Q: What does ωB97X-D3(BJ) give for the pre-reaction complex of the gas-phase ligand exchange SnCl₂ + Ga(CH₃)₃ → Sn(CH₃)Cl + Ga(CH₃)₂Cl (S = 0)?
A: The Ga-Cl distance (bond that the reaction forms) is 4.30 Å and the Ga-Cl Mayer bond order (bond that the reaction forms) is 0.00.